DFT results

- trigonal ordered In0.5Al0.5N (space group P3m1): PET-OMAD-S (machine-learned potential) (remark: without LO-TO splitting) highest optical phonon frequency at Γ 702 cm^-1
- tetragonal Ti2CuRh (space group P4/mmm): PBEsol Debye temperature ΘD from the average sound velocity 319.0 K